DFT results

## AuPS$_2$, neutral P vacancy (VP) in a sheet, 32-atom cell
N12-SX results
calculated maximum gap around the Fermi energy: 1.252 eV
calculated HOMO-LUMO gap: 0.786 eV
cell spin magnetic moment: 1 Bohr magnetons
largest local magnetic moment (spin contribution): 0.278 Bohr magnetons